Relaxed structures from a DFT study of atomic H adsorbed on Ru/Si-terminated CsCl-type RuSi(110) precovered with 5.1 I per nm²

They can include metastable forms and reference structures, such as a clean host or a free molecule. Learned potentials proposed many of the starting structures, and made any amorphous part.

A slab (HI5Ru32Si32), relaxed in rev-vdW-DF2 with the first 32 atoms held:
70
Lattice="10.1525 0 0 -3.3842 9.5719 0 0 0 22.5" pbc="T T F"
Ru 0.846 1.196 6
Si 3.384 1.196 6
Ru 5.922 1.196 6
Si 8.46 1.196 6
Si 0 3.59 6
Ru 2.538 3.59 6
Si 5.076 3.59 6
Ru 7.614 3.59 6
Ru -0.846 5.982 6
Si 1.692 5.982 6
Ru 4.23 5.982 6
Si 6.768 5.982 6
Si -1.692 8.375 6
Ru 0.846 8.375 6
Si 3.384 8.375 6
Ru 5.922 8.375 6
Si 0 0 8.072
Ru 2.538 0 8.072
Si 5.076 0 8.072
Ru 7.614 0 8.072
Ru -0.846 2.393 8.072
Si 1.692 2.393 8.072
Ru 4.23 2.393 8.072
Si 6.768 2.393 8.072
Si -1.692 4.786 8.072
Ru 0.846 4.786 8.072
Si 3.384 4.786 8.072
Ru 5.922 4.786 8.072
Ru -2.538 7.179 8.072
Si 0 7.179 8.072
Ru 2.538 7.179 8.072
Si 5.076 7.179 8.072
Ru 0.818 1.224 10.116
Ru 5.925 1.198 10.11
Ru 2.556 3.573 10.116
Ru 7.612 3.592 10.132
Ru -0.852 5.97 10.091
Ru 4.252 5.965 10.125
Ru 0.849 8.372 10.082
Ru 5.908 8.38 10.096
Si 3.4 1.189 10.2
Si 8.464 1.219 10.197
Si 0.002 3.598 10.205
Si 5.085 3.572 10.225
Si 1.701 5.981 10.167
Si 6.766 5.983 10.201
Si -1.703 8.387 10.156
Si 3.364 8.361 10.193
Ru -2.489 7.205 12.138
Si 0.008 7.202 12.12
Ru -0.872 9.54 12.127
Si 10.09 0.018 12.236
Ru -0.842 2.432 12.231
Si 1.681 2.408 12.208
Ru 4.188 2.364 12.209
Si 6.755 2.366 12.213
Si -1.669 4.821 12.236
Ru 0.87 4.839 12.154
Si 3.424 4.753 12.218
Ru 5.945 4.808 12.234
Ru 2.498 7.145 12.166
Si 5.085 7.216 12.224
Ru 4.223 9.559 12.173
Si 1.724 9.566 12.445
H 4.132 9.568 13.801
I 1.957 5.841 14.612
I -2.11 8.594 14.576
I 4.563 1.412 14.801
I -0.833 2.621 14.919
I 6.051 5.026 14.91

A slab (HI5Ru32Si32), relaxed in rev-vdW-DF2 with the first 32 atoms held:
70
Lattice="10.1525 0 0 -3.3842 9.5719 0 0 0 22.5" pbc="T T F"
Ru 0.846 1.196 6
Si 3.384 1.196 6
Ru 5.922 1.196 6
Si 8.46 1.196 6
Si 0 3.59 6
Ru 2.538 3.59 6
Si 5.076 3.59 6
Ru 7.614 3.59 6
Ru -0.846 5.982 6
Si 1.692 5.982 6
Ru 4.23 5.982 6
Si 6.768 5.982 6
Si -1.692 8.375 6
Ru 0.846 8.375 6
Si 3.384 8.375 6
Ru 5.922 8.375 6
Si 0 0 8.072
Ru 2.538 0 8.072
Si 5.076 0 8.072
Ru 7.614 0 8.072
Ru -0.846 2.393 8.072
Si 1.692 2.393 8.072
Ru 4.23 2.393 8.072
Si 6.768 2.393 8.072
Si -1.692 4.786 8.072
Ru 0.846 4.786 8.072
Si 3.384 4.786 8.072
Ru 5.922 4.786 8.072
Ru -2.538 7.179 8.072
Si 0 7.179 8.072
Ru 2.538 7.179 8.072
Si 5.076 7.179 8.072
Ru 5.939 1.182 10.125
Ru 2.554 3.585 10.101
Ru 7.627 3.568 10.148
Ru -0.857 5.992 10.093
Si 1.693 5.979 10.146
Ru 4.232 5.982 10.089
Ru 0.846 8.376 10.096
Ru 5.926 8.386 10.122
Ru 0.826 1.223 10.162
Si 3.386 1.196 10.172
Si 8.471 1.2 10.236
Si 0.005 3.586 10.187
Si 5.073 3.586 10.199
Si 6.759 5.985 10.164
Si -1.696 8.385 10.198
Si 3.392 8.369 10.181
Ru 0.879 4.826 12.121
Ru 2.514 7.116 12.132
Ru 2.566 0.043 12.162
Ru 4.19 2.347 12.178
Si 6.704 2.394 12.199
Si 3.423 4.738 12.203
Si -1.637 4.812 12.154
Ru 5.908 4.854 12.163
Ru 7.576 7.118 12.175
Si -0.067 7.231 12.199
Si 5.015 7.178 12.191
Si -3.364 9.535 12.232
Si 1.741 9.508 12.204
Ru 4.237 9.54 12.217
Si 1.672 2.447 12.279
Ru 9.232 2.455 12.306
H 8.093 2.86 13.442
I 3.893 0.856 14.564
I 7.067 5.762 14.6
I 1.299 6.269 14.581
I 0.339 2.26 14.771
I 4.304 9.164 14.916

A slab (HI5Ru32Si32), relaxed in rev-vdW-DF2 with the first 32 atoms held:
70
Lattice="10.1525 0 0 -3.3842 9.5719 0 0 0 22.5" pbc="T T F"
Ru 0.846 1.196 6
Si 3.384 1.196 6
Ru 5.922 1.196 6
Si 8.46 1.196 6
Si 0 3.59 6
Ru 2.538 3.59 6
Si 5.076 3.59 6
Ru 7.614 3.59 6
Ru -0.846 5.982 6
Si 1.692 5.982 6
Ru 4.23 5.982 6
Si 6.768 5.982 6
Si -1.692 8.375 6
Ru 0.846 8.375 6
Si 3.384 8.375 6
Ru 5.922 8.375 6
Si 0 0 8.072
Ru 2.538 0 8.072
Si 5.076 0 8.072
Ru 7.614 0 8.072
Ru -0.846 2.393 8.072
Si 1.692 2.393 8.072
Ru 4.23 2.393 8.072
Si 6.768 2.393 8.072
Si -1.692 4.786 8.072
Ru 0.846 4.786 8.072
Si 3.384 4.786 8.072
Ru 5.922 4.786 8.072
Ru -2.538 7.179 8.072
Si 0 7.179 8.072
Ru 2.538 7.179 8.072
Si 5.076 7.179 8.072
Ru 0.834 1.199 10.093
Ru 5.936 1.19 10.143
Ru 2.553 3.588 10.114
Ru 7.606 3.597 10.112
Ru -0.838 5.981 10.094
Ru 4.246 5.963 10.131
Ru 0.855 8.365 10.102
Ru 5.886 8.388 10.138
Si 3.388 1.189 10.18
Si 8.461 1.206 10.196
Si 0.009 3.603 10.157
Si 5.066 3.587 10.215
Si 1.709 5.985 10.201
Si 6.777 5.971 10.186
Si -1.696 8.37 10.153
Si 3.374 8.379 10.172
Ru -0.799 2.471 12.148
Ru -2.496 7.205 12.135
Ru -0.888 9.521 12.118
Si 10.099 0.059 12.2
Si 1.729 2.364 12.195
Ru 4.179 2.369 12.193
Si 6.771 2.425 12.182
Si -1.707 4.842 12.207
Ru 0.818 4.78 12.161
Si 3.371 4.776 12.241
Ru 5.943 4.781 12.22
Si 5.139 7.118 12.18
Si 0.043 7.154 12.201
Ru 2.568 7.26 12.178
Ru 7.571 0.055 12.283
Si 1.605 9.568 12.276
H 7.104 1.154 13.465
I 3.925 7.973 14.546
I 0.339 3.334 14.597
I -2.116 8.617 14.585
I 4.49 1.495 14.804
I 6.467 4.811 14.901

A slab (HI5Ru32Si32), relaxed in rev-vdW-DF2 with the first 32 atoms held:
70
Lattice="10.1525 0 0 -3.3842 9.5719 0 0 0 22.5" pbc="T T F"
Ru 0.846 1.196 6
Si 3.384 1.196 6
Ru 5.922 1.196 6
Si 8.46 1.196 6
Si 0 3.59 6
Ru 2.538 3.59 6
Si 5.076 3.59 6
Ru 7.614 3.59 6
Ru -0.846 5.982 6
Si 1.692 5.982 6
Ru 4.23 5.982 6
Si 6.768 5.982 6
Si -1.692 8.375 6
Ru 0.846 8.375 6
Si 3.384 8.375 6
Ru 5.922 8.375 6
Si 0 0 8.072
Ru 2.538 0 8.072
Si 5.076 0 8.072
Ru 7.614 0 8.072
Ru -0.846 2.393 8.072
Si 1.692 2.393 8.072
Ru 4.23 2.393 8.072
Si 6.768 2.393 8.072
Si -1.692 4.786 8.072
Ru 0.846 4.786 8.072
Si 3.384 4.786 8.072
Ru 5.922 4.786 8.072
Ru -2.538 7.179 8.072
Si 0 7.179 8.072
Ru 2.538 7.179 8.072
Si 5.076 7.179 8.072
Ru 0.841 1.2 10.098
Ru 5.923 1.199 10.113
Ru 2.552 3.584 10.111
Ru 7.586 3.607 10.122
Ru -0.853 5.981 10.096
Ru 4.227 5.981 10.137
Ru 0.871 8.35 10.1
Ru 5.907 8.38 10.098
Si 3.409 1.185 10.194
Si 8.462 1.217 10.182
Si -0.001 3.592 10.166
Si 5.072 3.586 10.227
Si 1.698 5.975 10.204
Si 6.754 5.997 10.2
Si -1.691 8.38 10.16
Si 3.363 8.359 10.209
Ru -2.486 7.224 12.147
Ru -0.83 9.517 12.126
Ru 7.61 0.009 12.175
Si 10.085 0.037 12.244
Ru -0.806 2.441 12.156
Si 1.709 2.351 12.163
Ru 4.188 2.389 12.203
Si 6.774 2.378 12.215
Ru 0.817 4.736 12.156
Si 3.357 4.767 12.249
Ru 5.925 4.818 12.237
Si 8.42 4.828 12.192
Si 0.04 7.153 12.162
Ru 2.529 7.155 12.242
Si 5.106 7.23 12.228
Si 5.102 0.02 12.425
H 7.568 0.104 13.802
I -0.239 3.708 14.61
I -2.089 8.62 14.577
I 4.591 1.45 14.793
I 5.893 5.11 14.907
I 2.505 6.953 14.926

A slab (HI5Ru32Si32), relaxed in rev-vdW-DF2 with the first 32 atoms held:
70
Lattice="10.1525 0 0 -3.3842 9.5719 0 0 0 22.5" pbc="T T F"
Ru 0.846 1.196 6
Si 3.384 1.196 6
Ru 5.922 1.196 6
Si 8.46 1.196 6
Si 0 3.59 6
Ru 2.538 3.59 6
Si 5.076 3.59 6
Ru 7.614 3.59 6
Ru -0.846 5.982 6
Si 1.692 5.982 6
Ru 4.23 5.982 6
Si 6.768 5.982 6
Si -1.692 8.375 6
Ru 0.846 8.375 6
Si 3.384 8.375 6
Ru 5.922 8.375 6
Si 0 0 8.072
Ru 2.538 0 8.072
Si 5.076 0 8.072
Ru 7.614 0 8.072
Ru -0.846 2.393 8.072
Si 1.692 2.393 8.072
Ru 4.23 2.393 8.072
Si 6.768 2.393 8.072
Si -1.692 4.786 8.072
Ru 0.846 4.786 8.072
Si 3.384 4.786 8.072
Ru 5.922 4.786 8.072
Ru -2.538 7.179 8.072
Si 0 7.179 8.072
Ru 2.538 7.179 8.072
Si 5.076 7.179 8.072
Ru 0.852 1.196 10.111
Ru 5.926 1.184 10.106
Ru 2.518 3.605 10.094
Si 5.068 3.591 10.145
Ru 7.628 3.594 10.094
Ru -0.861 5.996 10.126
Ru 4.218 6 10.111
Ru 0.845 8.38 10.133
Ru 5.92 8.372 10.136
Si 3.368 1.208 10.191
Si 8.473 1.2 10.154
Si 0.009 3.594 10.208
Si 1.682 5.987 10.163
Si 6.789 5.972 10.177
Si -1.688 8.387 10.213
Si 3.374 8.382 10.204
Ru 4.254 2.425 12.123
Ru 5.933 4.72 12.128
Si 5.144 7.091 12.145
Ru 2.584 0.024 12.197
Si 5.079 0.011 12.214
Ru 7.638 0.045 12.209
Ru 9.301 2.343 12.157
Si 6.765 2.393 12.158
Si -1.682 4.756 12.217
Ru 0.889 4.841 12.181
Si 3.381 4.769 12.181
Ru 2.568 7.145 12.22
Si -0.04 7.228 12.236
Ru 7.599 7.151 12.225
Si -3.34 9.548 12.175
Si 1.679 2.415 12.385
H 3.965 7.995 13.153
I 8.132 1.461 14.612
I 4.729 3.929 14.57
I 1.242 6.276 14.598
I 2.131 0.942 14.791
I 7.355 6.956 14.929

A slab (I5Ru32Si32), relaxed in rev-vdW-DF2 with the first 32 atoms held:
69
Lattice="10.1525 0 0 -3.3842 9.5719 0 0 0 22.5" pbc="T T F"
Ru 0.846 1.196 6
Si 3.384 1.196 6
Ru 5.922 1.196 6
Si 8.46 1.196 6
Si 0 3.59 6
Ru 2.538 3.59 6
Si 5.076 3.59 6
Ru 7.614 3.59 6
Ru -0.846 5.982 6
Si 1.692 5.982 6
Ru 4.23 5.982 6
Si 6.768 5.982 6
Si -1.692 8.375 6
Ru 0.846 8.375 6
Si 3.384 8.375 6
Ru 5.922 8.375 6
Si 0 0 8.072
Ru 2.538 0 8.072
Si 5.076 0 8.072
Ru 7.614 0 8.072
Ru -0.846 2.393 8.072
Si 1.692 2.393 8.072
Ru 4.23 2.393 8.072
Si 6.768 2.393 8.072
Si -1.692 4.786 8.072
Ru 0.846 4.786 8.072
Si 3.384 4.786 8.072
Ru 5.922 4.786 8.072
Ru -2.538 7.179 8.072
Si 0 7.179 8.072
Ru 2.538 7.179 8.072
Si 5.076 7.179 8.072
Ru 0.835 1.2 10.104
Ru 5.906 1.2 10.138
Ru 2.544 3.588 10.113
Ru 7.597 3.593 10.121
Ru -0.847 5.979 10.095
Ru 4.232 5.978 10.129
Ru 0.867 8.356 10.103
Ru 5.924 8.371 10.097
Si 3.395 1.2 10.189
Si 8.443 1.19 10.183
Si -0.003 3.588 10.173
Si 5.065 3.589 10.223
Si 1.701 5.977 10.2
Si 6.763 5.99 10.194
Si -1.688 8.375 10.159
Si 3.393 8.389 10.188
Ru -2.498 7.224 12.149
Ru -0.857 9.521 12.129
Si 10.116 0.056 12.219
Ru -0.819 2.448 12.187
Si 1.726 2.363 12.191
Ru 4.185 2.406 12.198
Si 6.8 2.417 12.224
Ru 0.797 4.763 12.161
Si 3.354 4.76 12.243
Ru 5.932 4.814 12.222
Si 8.428 4.835 12.173
Si 0.045 7.157 12.173
Ru 2.566 7.191 12.208
Si 5.111 7.202 12.21
Ru 4.25 9.566 12.151
Si 1.658 9.543 12.297
I 0.122 3.443 14.619
I -1.871 8.61 14.613
I 5.024 1.412 14.689
I 6.06 5.067 14.9
I 2.812 7.167 14.886
